Simulation summary

BiSBr (Pmmn)
functional: rev-vdW-DF2
crystallographic density D$_{x}$: 5.814 g/cm^3
average nearest-neighbor distance: 2.849 Å
unit-cell parameter a: 4.135 Å
b lattice parameter: 5.594 Å
lattice parameter c: 7.925 Å
mean Bi-site bond distance (CN = 6): 2.852 Å
experimental value: BiSBr (Pnma): density 6.83 g/cm³ (298 K, X-ray)

spinel magnesium scandium sulfide, starting from the I$\bar{4}$2d structure
functional: DFT (r2SCAN)
crystallographic density D$_{x}$: 2.656 g/cm^3
average nearest-neighbor distance: 2.488 Å
unit-cell parameter a: 10.66 Å
shortest Sc–X distance (X any atom): 2.588 Å
experimental value: a = 10.63 Å (spinel)

InGa$_{2}$BN$_{4}$ (Cm)
functional: DFT-PBEsol
crystallographic density D$_{x}$: 6.189 g/cm^3
average nearest-neighbor distance: 1.779 Å
unit-cell parameter a: 11.29 Å
b lattice parameter: 3.111 Å
lattice parameter c: 5.478 Å
lattice angle β of the conventional cell: 116.4 degrees

InScN$_{2}$ (P3m1)
functional: DFT (LDA)
crystallographic density D$_{x}$: 5.524 g/cm^3
average nearest-neighbor distance: 2.089 Å
unit-cell parameter a: 3.561 Å
lattice parameter c: 10.28 Å
mean Sc-site bond distance (CN = 4): 2.080 Å

Hf$_{3}$MoTi$_{2}$N$_{6}$ (C2/m)
functional: DFT (r2SCAN)
crystallographic density D$_{x}$: 10.50 g/cm^3
average nearest-neighbor distance: 2.161 Å
unit-cell parameter a: 9.854 Å
b lattice parameter: 4.407 Å
lattice parameter c: 6.228 Å
lattice angle β of the conventional cell: 108.4 degrees

lithium indium oxide (LiInO$_{2}$) (R$\bar{3}$m)
functional: DFT (r2SCAN)
crystallographic density D$_{x}$: 4.721 g/cm^3
average nearest-neighbor distance: 1.880 Å
unit-cell parameter a: 3.292 Å
lattice parameter c: 17.29 Å
shortest In–X distance (X any atom): 2.200 Å

Cd$_{4}$SSe$_{3}$ (P4/mmm)
functional: rVV10
crystallographic density D$_{x}$: 6.393 g/cm^3
average nearest-neighbor distance: 2.809 Å
unit-cell parameter a: 4.040 Å
lattice parameter c: 11.44 Å
mean Cd-site bond distance (CN = 3): 2.836 Å

Co$_{3}$NiGeSi$_{3}$ (Pm)
functional: DFT (r2SCAN)
crystallographic density D$_{x}$: 6.835 g/cm^3
average nearest-neighbor distance: 2.271 Å
unit-cell parameter a: 5.185 Å
b lattice parameter: 3.111 Å
lattice parameter c: 5.910 Å
lattice angle β of the conventional cell: 90.15 degrees

NiRuCuAl (F-43m)
functional: DFT-PBE
crystallographic density D$_{x}$: 8.180 g/cm^3
average nearest-neighbor distance: 2.546 Å
unit-cell parameter a: 5.879 Å
mean Ru-site bond distance (CN = 8): 2.546 Å

YPbPO (P4/mmm)
functional: DFT-PBE
crystallographic density D$_{x}$: 6.789 g/cm^3
average nearest-neighbor distance: 2.752 Å
unit-cell parameter a: 3.892 Å
lattice parameter c: 5.540 Å
mean O-site bond distance (CN = 6): 2.758 Å

fluorite-type cobalt disilicide, -1.6% biaxial strain parallel to (001)
functional: DFT-PBEsol
crystallographic density D$_{x}$: 5.156 g/cm^3
average nearest-neighbor distance: 2.293 Å
shortest Co–X distance (X in the first shell): 2.293 Å
first-shell Co bond distance (max.): 2.293 Å
(001) out-of-plane strain: 2.155 %
experimental value: unstrained CoSi2 (Fm-3m): density 4.9 g/cm³ (300 K)

Cu2NiBi (Fm-3m)
functional: DFT-PBEsol
crystallographic density D$_{x}$: 10.99 g/cm^3
average nearest-neighbor distance: 2.685 Å
unit-cell parameter a: 6.201 Å
mean Bi-site bond distance (CN = 8): 2.685 Å

LiNbTeO$_{6}$ (R3)
functional: DFT-PBE
crystallographic density D$_{x}$: 5.079 g/cm^3
average nearest-neighbor distance: 1.935 Å
unit-cell parameter a: 5.189 Å
mean Te-site bond distance (CN = 6): 1.941 Å

ZrWSi$_{4}$ (F222)
functional: DFT-PBEsol
crystallographic density D$_{x}$: 7.291 g/cm^3
average nearest-neighbor distance: 2.551 Å
unit-cell parameter a: 4.812 Å
b lattice parameter: 8.461 Å
lattice parameter c: 8.668 Å
mean Zr-site bond distance (CN = 14): 2.878 Å

niobium (Nb) (I4/mmm)
functional: DFT-PBE
crystallographic density D$_{x}$: 8.384 g/cm^3
average nearest-neighbor distance: 2.745 Å
unit-cell parameter a: 2.745 Å
lattice parameter c: 4.883 Å
mean Nb-site bond distance (CN = 12): 2.995 Å
experimental value: Nb (cubic, Im-3m): density 8.57 g/cm³ (298 K)

cadmium selenide (CdSe) (P6$_{3}$mc)
functional: DFT-PBE
crystallographic density D$_{x}$: 5.341 g/cm^3
average nearest-neighbor distance: 2.683 Å
unit-cell parameter a: 4.384 Å
lattice parameter c: 35.74 Å
mean Cd-site bond distance (CN = 4): 2.683 Å
experimental value: CdSe (cadmoselite, wurtzite type, P63mc): density 5.66 g/cm³ (X-ray density)

YIn$_{2}$N$_{3}$ (Immm)
functional: DFT-PBE
crystallographic density D$_{x}$: 7.314 g/cm^3
average nearest-neighbor distance: 2.352 Å
unit-cell parameter a: 3.384 Å
b lattice parameter: 4.858 Å
lattice parameter c: 9.960 Å
mean In-site bond distance (CN = 6): 2.381 Å

WNbMo2 (C2/m)
functional: DFT-PBEsol
crystallographic density D$_{x}$: 12.25 g/cm^3
average nearest-neighbor distance: 2.736 Å
unit-cell parameter a: 5.499 Å
b lattice parameter: 8.925 Å
lattice parameter c: 2.749 Å
lattice angle β of the conventional cell: 109.6 degrees

ordered Al<sub>0.5</sub>In<sub>0.5</sub>GaO<sub>3</sub> (#8)
functional: DFT-PBE
crystallographic density D$_{x}$: 5.346 g/cm^3
average nearest-neighbor distance: 1.882 Å
unit-cell parameter a: 11.55 Å
b lattice parameter: 3.166 Å
lattice parameter c: 6.767 Å
lattice angle β of the conventional cell: 108.8 degrees

AgCuSn$_{2}$ (Pnnm)
functional: DFT-PBE
crystallographic density D$_{x}$: 7.877 g/cm^3
average nearest-neighbor distance: 2.720 Å
unit-cell parameter a: 5.349 Å
b lattice parameter: 7.368 Å
lattice parameter c: 4.373 Å
mean Ag-site bond distance (CN = 8): 2.803 Å

CrMoO$_{6}$ (P2$_{1}$/m)
functional: rev-vdW-DF2
crystallographic density D$_{x}$: 4.108 g/cm^3
average nearest-neighbor distance: 1.710 Å
unit-cell parameter a: 4.041 Å
b lattice parameter: 3.576 Å
lattice parameter c: 13.65 Å
lattice angle β of the conventional cell: 90.25 degrees

SnCd$_{3}$Se$_{2}$Te$_{2}$ (C2/m)
functional: DFT-PBEsol
crystallographic density D$_{x}$: 7.056 g/cm^3
average nearest-neighbor distance: 2.852 Å
unit-cell parameter a: 13.82 Å
b lattice parameter: 4.184 Å
lattice parameter c: 7.201 Å
lattice angle β of the conventional cell: 100.6 degrees

ZrGe (Cmcm)
functional: DFT-PBE
crystallographic density D$_{x}$: 6.309 g/cm^3
average nearest-neighbor distance: 2.788 Å
unit-cell parameter a: 3.821 Å
b lattice parameter: 6.599 Å
lattice parameter c: 6.842 Å
mean Zr-site bond distance (CN = 10): 3.120 Å

In$_{2}$AlP$_{3}$ (P3m1)
functional: DFT-PBE
crystallographic density D$_{x}$: 3.953 g/cm^3
average nearest-neighbor distance: 2.474 Å
unit-cell parameter a: 4.104 Å
lattice parameter c: 20.13 Å
mean P-site bond distance (CN = 4): 2.516 Å

BAl3N2P2 (Pm)
functional: DFT-PBE
crystallographic density D$_{x}$: 2.836 g/cm^3
average nearest-neighbor distance: 1.873 Å
unit-cell parameter a: 5.344 Å
b lattice parameter: 3.377 Å
lattice parameter c: 5.903 Å
lattice angle β of the conventional cell: 92.97 degrees

Mg$_{2}$ZnO$_{3}$ (P6$_{3}$mc)
functional: DFT (r2SCAN)
crystallographic density D$_{x}$: 3.800 g/cm^3
average nearest-neighbor distance: 1.971 Å
unit-cell parameter a: 3.268 Å
lattice parameter c: 15.31 Å

ScAlN$_{2}$ (Pna2$_{1}$)
functional: DFT-PBE
crystallographic density D$_{x}$: 3.360 g/cm^3
average nearest-neighbor distance: 1.948 Å
unit-cell parameter a: 5.785 Å
b lattice parameter: 6.787 Å
lattice parameter c: 5.033 Å
shortest Al–X distance (X any atom): 1.893 Å

tungsten phosphide (WP) (P$\bar{6}$m2)
functional: DFT-PBEsol
crystallographic density D$_{x}$: 12.51 g/cm^3
average nearest-neighbor distance: 2.447 Å
unit-cell parameter a: 3.211 Å
lattice parameter c: 3.193 Å
mean W-site bond distance (CN = 6): 2.447 Å
experimental value: WP (MnP-type, Pnma): density 12.3 g/cm³

HfSiC$_{2}$ (P6$_{3}$mc)
functional: DFT-PBEsol
crystallographic density D$_{x}$: 7.380 g/cm^3
average nearest-neighbor distance: 1.945 Å
unit-cell parameter a: 3.342 Å
lattice parameter c: 10.73 Å
mean Hf-site bond distance (CN = 4): 2.113 Å

Ni (Fm-3m), spins alternating (111) planes
functional: DFT-PBEsol
crystallographic density D$_{x}$: 9.437 g/cm^3
average nearest-neighbor distance: 2.444 Å
experimental value: Ni (fcc, Fm-3m): density 8.9 g/cm³ (298 K)

Ti$_{3}$AlB (Pm$\bar{3}$m), -1.2% uniaxial strain parallel to [110]
functional: DFT-PBE
crystallographic density D$_{x}$: 3.897 g/cm^3
average nearest-neighbor distance: 2.300 Å
shortest Ti–X distance (X in the first shell): 2.127 Å
first-shell Ti bond distance (max.): 2.137 Å
mean strain normal to the load axis: 0.266 %

Cu2TaNbO6 (R3)
functional: DFT-PBE
crystallographic density D$_{x}$: 7.300 g/cm^3
average nearest-neighbor distance: 2.006 Å
unit-cell parameter a: 5.222 Å
lattice parameter c: 14.36 Å
mean Cu-site bond distance (CN = 6): 2.448 Å